DFT results

1. orthorhombic ordered Mg₀.₅Cd₀.₅S (Pmc2₁): r2SCAN meta-GGA energy of formation -1.2 eV per atom
2. tetragonal K₂ZrCl₄Br₂ (I4/m): DFT (PBEsol) energy of formation -1.9 eV per atom
3. monoclinic Mg₂Ta₄Se₃S₅ (Pm): PET-MAD-S 1.6+D3(BJ) (machine-learned potential) energy of formation -1.3 eV per atom
4. HfTaS2Se2 (Cm), sheet, 1 layer: r2SCAN+rVV10 (remark: doubtful: it includes the strain energy of another functional's geometry) energy of formation -1.3 eV per atom
5. monoclinic calcium yttrium silver sulfide CaYAgS₃ (P2₁/m): r2SCAN meta-GGA energy of formation -1.8 eV per atom
6. trigonal CrMoCN (P3m1): DFT-LDA (remark: doubtful: it includes the strain energy of another functional's geometry) energy of formation -0.5 eV per atom
7. tetragonal Fe₂Co₂Ni intermetallic (I4mm): BEEF-vdW (remark: doubtful: it includes the strain energy of another functional's geometry) energy of formation 0.0 eV per atom
8. tetragonal ordered W₀.₁Mo₀.₉ (P4/mmm): PET-OMat-S (machine-learned potential) energy of formation 0.0 eV per atom
9. rhombohedral In₄Al₂N₃AsP₂ (R3): HSE06 hybrid DFT (remark: doubtful: it includes the strain energy of another functional's geometry) energy of formation -0.1 eV per atom
10. orthorhombic sodium tin bromide NaSnBr₃ (Cmc2₁), nanosheet, 1 layer thick: rVV10 energy of formation -1.3 eV per atom
11. orthorhombic HfZr₂Rh₂NiAl₃ (Amm2): HSE06 hybrid DFT (remark: doubtful: it includes the strain energy of another functional's geometry) energy of formation -0.9 eV per atom
12. rhombohedral NiAgCu₅ intermetallic (R3m): r2SCAN meta-GGA energy of formation 0.1 eV per atom
13. orthorhombic Au₂Zn₃ intermetallic (Fdd2): DFT (PBEsol) energy of formation -0.2 eV per atom
14. tetragonal Cs₂AgCuBr₅Cl (I4mm): DFT-LDA (remark: doubtful: it includes the strain energy of another functional's geometry) energy of formation -1.2 eV per atom
15. tetragonal ordered Rb₀.₈K₀.₂F (I4/m): r2SCAN+rVV10 (remark: doubtful: it includes the strain energy of another functional's geometry) energy of formation -2.9 eV per atom
16. orthorhombic La₂Rh₂Pd intermetallic (Immm): DFT (PBEsol) energy of formation -0.7 eV per atom
17. monoclinic cesium barium cadmium oxide Cs₂BaCd₂O₄ (C2/m): SevenNet-l3i5 (machine-learned potential) energy of formation -1.4 eV per atom
18. orthorhombic gadolinium scandium oxide GdScO₃ (Pnma): SCAN+rVV10 (remark: doubtful: it includes the strain energy of another functional's geometry) energy of formation -3.9 eV per atom
19. tetragonal Ag₂AlBSe₄ (I4̄): mBEEF (remark: doubtful: it includes the strain energy of another functional's geometry) energy of formation -0.4 eV per atom
20. tetragonal calcium tungsten oxide CaWO₄ (I4₁/a): r2SCAN meta-GGA energy of formation -2.9 eV per atom [experiment: formation enthalpy -1624.2 kJ/mol (scheelite, 298 K)]
21. orthorhombic Ca₆Pt₅Au intermetallic (Immm): r2SCAN+SOC (remark: doubtful: it includes the strain energy of another functional's geometry) energy of formation -0.9 eV per atom
22. cubic KNaLiRhH₆ (F4̄3m): DFT (PBEsol) energy of formation -0.4 eV per atom
23. Zr5TeS3 (Cm): DFT (PBEsol) energy of formation -1.3 eV per atom
24. rhombohedral lithium indium selenide LiInSe₂ (R3̄m): r2SCAN meta-GGA energy of formation -1.0 eV per atom
25. orthorhombic Mg₂PbSe₂Te (Cmc2₁): HSE06 hybrid DFT (remark: doubtful: it includes the strain energy of another functional's geometry) energy of formation -1.0 eV per atom
26. BaIn2O4 (P21/m): SevenNet-0 (machine-learned potential) energy of formation -1.9 eV per atom
27. La2InGa (Fm-3m): r2SCAN+D3(BJ)-ATM energy of formation -0.6 eV per atom
28. monoclinic cobalt platinum selenide CoPtSe₄ (C2/m): r2SCAN+rVV10 energy of formation -0.4 eV per atom
29. Sc5IrIn4 (P4/mmm): HSE06 hybrid DFT (remark: doubtful: it includes the strain energy of another functional's geometry) energy of formation -0.7 eV per atom
30. rhombohedral strontium yttrium selenide SrY₄Se₅ (R3̄m): vdW-DF (remark: doubtful: it includes the strain energy of another functional's geometry) energy of formation -1.9 eV per atom
31. IrRhP4 (Pc): DFT-LDA energy of formation -0.8 eV per atom
32. MnNi3Zn2 (P-3m1): MACE-MPA-0 (machine-learned potential) energy of formation -0.2 eV per atom